Simulation summary

formula & case & functional & remark & result \\
\hline
the aqueous cleavage of the Hf-N bond of Hf(NH2)3-NHHf(NH2)3 (a cluster model of a nitrogen-rich nitride of Hf) by F⁻ & 3 further explicit waters, etchant at 1 mol/L, a path on which the metal first binds the new group & LC-ωPBE-D3(BJ)/SMD//B3LYP-D4 & this method missed its lab check; includes the metal's uptake of water; the metal may hold too few waters; forms with a further bridge, which can be much lower, were left out & relative Gibbs energy of the pre-reactive complex (25 °C, separated reactants as zero) -264.4 kJ/mol; Gibbs free energy change at 25 °C from the separated reactants to transition state 1 (Hf-F bond-forming step) -238.2 kJ/mol; Gibbs free energy of the intermediate (bond intact, new non-water ligand on the metal) relative to the separated reactants at 25 °C -295.2 kJ/mol; Gibbs energy at 25 °C of the second transition state, where the hafnium–nitrogen bond breaks, referenced to infinitely separated reactants -260.8 kJ/mol; ΔG of the product complex vs. separated reactants (25 °C) -291.2 kJ/mol \\
reaction of HF with SiF3–OGe(OH)3 (model compound for oxidized SiGe) that cleaves the Si–O linkage in aqueous solution & 3 extra explicit H2O, [etchant] = 1 M, associative pathway & r2SCAN-D4/SMD//B3LYP-D4 & this method missed its lab check & relative Gibbs energy of the pre-reactive complex (25 °C, separated reactants as zero) 9.5 kJ/mol; Gibbs free energy change at 25 °C from the separated reactants to transition state 1 (Si-F bond-forming step) 22.5 kJ/mol; G_rel of the 1st intermediate (adduct, T = 25 °C, referenced to separated reactants) -14.0 kJ/mol; free energy of the Si–O bond-forming/H-transfer transition state TS2 at 25 °C relative to the reactants at infinite separation 6.1 kJ/mol; relative Gibbs energy of the adduct INT2 (25 °C, separated reactants as zero) -8.1 kJ/mol; ΔG(TS3, H transfer) vs. separated reactants at 25 °C -8.4 kJ/mol \\
Si-O bond breaking by H2O, with assistance from H3PO4, in the water-solvated SiF3-OSi(OH)3 cluster model of SiO2 & 3 extra explicit H2O, [etchant] = 1 M, associative pathway & ωB97M-V/C-PCM//B3LYP-D4 & this method missed its lab check & relative Gibbs energy of the pre-reactive complex (25 °C, separated reactants as zero) 15.9 kJ/mol; G_rel of the 1st intermediate (adduct, T = 25 °C, referenced to separated reactants) 16.8 kJ/mol; Gibbs free energy of TS2 (Si–O bond formation) relative to the separated reactants at 25 °C 36.0 kJ/mol; relative Gibbs energy of the adduct INT2 (25 °C, separated reactants as zero) 21.5 kJ/mol; ΔG(INT3, adduct) vs. separated reactants at 25 °C 40.4 kJ/mol; Gibbs free energy of the fourth transition state (Si-O bond cleavage) relative to the separated reactants at 25 °C 48.9 kJ/mol \\
Si–H bond scission by NH2O⁻(aq) in the Si(OSiH3)3–H cluster representing the native oxide of Si & 3 extra explicit H2O, [etchant] = 1 M, associative pathway & ωB97M-V/C-PCM//B3LYP-D4 & this method missed its lab check & relative Gibbs energy of the pre-reactive complex (25 °C, separated reactants as zero) 38.0 kJ/mol; G_rel of the 1st intermediate (adduct, T = 25 °C, referenced to separated reactants) -18.2 kJ/mol; free energy of the Si–O bond-forming/H-transfer transition state TS2 at 25 °C relative to the reactants at infinite separation 29.9 kJ/mol; relative Gibbs energy of the adduct INT2 (25 °C, separated reactants as zero) 14.6 kJ/mol; Gibbs energy of the third transition state relative to the separated reactants (Si-H breaks and H transfer, 25 °C) 38.3 kJ/mol; ΔG of the product complex vs. separated reactants (25 °C) -100.6 kJ/mol \\
attack of HF2⁻ in water that splits the Si–O bond of the anionic borosilicate glass model cluster [SiF3–OB(OH)3]⁻ & 3 extra explicit H2O, [etchant] = 1 M, associative pathway & ωB97M-V/SMD//B3LYP-D4 & this method missed its lab check; continuum solvation is poor at so high a charge & relative Gibbs energy of the pre-reactive complex (25 °C, separated reactants as zero) 28.7 kJ/mol; Gibbs free energy change at 25 °C from the separated reactants to transition state 1 (Si-F bond-forming step) 34.0 kJ/mol; G_rel of the 1st intermediate (adduct, T = 25 °C, referenced to separated reactants) -8.7 kJ/mol; free energy of the Si–O bond-forming/H-transfer transition state TS2 at 25 °C relative to the reactants at infinite separation 16.3 kJ/mol; relative Gibbs energy of the adduct INT2 (25 °C, separated reactants as zero) -6.3 kJ/mol; ΔG(TS3, H transfer) vs. separated reactants at 25 °C -4.5 kJ/mol \\
H2SO4 attack on cluster-modeled low-k organosilicate (Si(CH3)(OH)2-OSiH3) in water with Si-O bond rupture & 3 extra explicit H2O, [preassociated etchant] = 1 M, associative mechanism & PBE0-D3(BJ)/SMD//B3LYP-D4 & this method missed its lab check & relative Gibbs energy of the pre-reactive complex (25 °C, separated reactants as zero) 3.9 kJ/mol; Gibbs free energy of the first transition state (Si-O bond formation and H transfer) relative to the separated reactants at 25 °C 63.6 kJ/mol; G(adduct intermediate) − G(separated reactants) at 25 °C 57.0 kJ/mol; Gibbs free energy of TS2 (Si–O bond cleavage with H transfer) relative to the separated reactants at 25 °C 81.4 kJ/mol; ΔG of the product complex vs. separated reactants (25 °C) 28.0 kJ/mol \\
B–N bond scission in B(OH)2-NHSiH3, a molecular model of SiBN, via acidic hydrolysis with H3O⁺ in water & 3 extra explicit H2O, [etchant] = 1 M, associative pathway & LC-ωPBE-D3(BJ)/SMD//B3LYP-D4 & this method missed its lab check & relative Gibbs energy of the pre-reactive complex (25 °C, separated reactants as zero) 33.6 kJ/mol; Gibbs free energy change at 25 °C from the separated reactants to transition state 1 (B-O bond-forming step) 55.0 kJ/mol; G_rel of the 1st intermediate (adduct, T = 25 °C, referenced to separated reactants) 16.7 kJ/mol; relative Gibbs energy of the adduct INT2 (25 °C, separated reactants as zero) 30.5 kJ/mol; relative Gibbs energy of TS3 (B-N scission, 25 °C, separated reactants = 0) 44.2 kJ/mol; ΔG of the product complex vs. separated reactants (25 °C) -17.2 kJ/mol \\
the aqueous cleavage of the Si-N bond of Si(NH2)2(OH)-NHSiH3 (a cluster model of silicon nitride) by NH2O⁻ & 3 further explicit waters, etchant at 1 mol/L, associative path & PBE0-D3(BJ)/SMD//B3LYP-D4 & this method missed its lab check & relative Gibbs energy of the pre-reactive complex (25 °C, separated reactants as zero) -13.1 kJ/mol; Gibbs free energy change at 25 °C from the separated reactants to transition state 1 (Si-O bond-forming step) 38.2 kJ/mol; G_rel of the 1st intermediate (adduct, T = 25 °C, referenced to separated reactants) 13.9 kJ/mol; ΔG‡(TS2, H transfer) measured from the separated reactants at 25 °C 47.2 kJ/mol; relative Gibbs energy of the adduct INT2 (25 °C, separated reactants as zero) 51.8 kJ/mol; ΔG of the product complex vs. separated reactants (25 °C) -20.7 kJ/mol \\
aqueous-phase scission of the silicon–oxygen bond in Si(OH)2F-OSi(OH)3 (a molecular model for SiO2) by NH3 & 3 extra explicit H2O, [etchant] = 1 M, associative pathway & ωB97M-V/SMD//B3LYP-D4 & this method missed its lab check & relative Gibbs energy of the pre-reactive complex (25 °C, separated reactants as zero) 3.4 kJ/mol; Gibbs free energy change at 25 °C from the separated reactants to transition state 1 (Si-N bond-forming step) 32.0 kJ/mol; G_rel of the 1st intermediate (adduct, T = 25 °C, referenced to separated reactants) 14.8 kJ/mol; Gibbs free energy of TS2 (Si–O bond formation) relative to the separated reactants at 25 °C 57.3 kJ/mol; relative Gibbs energy of the adduct INT2 (25 °C, separated reactants as zero) 48.2 kJ/mol; G(TS3, 3 H transfers) − ΣG(isolated reactants) at 25 °C 84.4 kJ/mol \\
cleavage of the Ga–O bond in the Ga(OH)2(H2O)–OSn(OH)3 cluster (a model of In, Ga, Zn or Sn oxide, e.g. IGZO or ITO) by aqueous H3PO4 & microsolvated by 3 extra waters, 1 mol/L etchant, metal binds the entering ligand first & LC-ωPBE-D3(BJ)/SMD//B3LYP-D4 & this method missed its lab check; includes the metal's uptake of water; the metal may hold too few waters; forms with a further bridge, which can be much lower, were left out & relative Gibbs energy of the pre-reactive complex (25 °C, separated reactants as zero) -71.7 kJ/mol; Gibbs free energy of the first transition state (Ga-O bond formation and H transfer) relative to the separated reactants at 25 °C -64.7 kJ/mol; Gibbs free energy of the intermediate (bond intact, new non-water ligand on the metal) relative to the separated reactants at 25 °C -87.6 kJ/mol; ΔG of the product complex vs. separated reactants (25 °C) -69.3 kJ/mol \\
aqueous-phase Ge–H bond cleavage by H2O in a GeH(GeH3)F–H cluster representing germanium & 3 additional explicit water molecules, pure water, associative mechanism & ωB97M-V/SMD//B3LYP-D4 & this method missed its lab check & relative Gibbs energy of the pre-reactive complex (25 °C, separated reactants as zero) 20.6 kJ/mol; G(adduct intermediate) − G(separated reactants) at 25 °C 15.3 kJ/mol; Gibbs free energy of TS2 (Ge–H cleavage and 4 H transfers) relative to the separated reactants at 25 °C 142.3 kJ/mol; ΔG of the product complex vs. separated reactants (25 °C) -0.9 kJ/mol \\
Si–O bond scission in Si(OSiH3)F2-OSiH3, a molecular model of SiO2, via acidic hydrolysis with H3O⁺ in water & 3 extra explicit H2O, [etchant] = 1 M, associative pathway & ωB97M-V/SMD//B3LYP-D4 & this method missed its lab check; probably too high, as the hydronium must stay beside the bond & relative Gibbs energy of the pre-reactive complex (25 °C, separated reactants as zero) 39.8 kJ/mol; Gibbs free energy change at 25 °C from the separated reactants to transition state 1 (Si-O bond-forming step) 72.1 kJ/mol; G_rel of the 1st intermediate (adduct, T = 25 °C, referenced to separated reactants) 68.2 kJ/mol; ΔG‡(TS2, H transfer) measured from the separated reactants at 25 °C 79.2 kJ/mol; relative Gibbs energy of the adduct INT2 (25 °C, separated reactants as zero) 77.7 kJ/mol; ΔG(INT3, adduct) vs. separated reactants at 25 °C 77.4 kJ/mol \\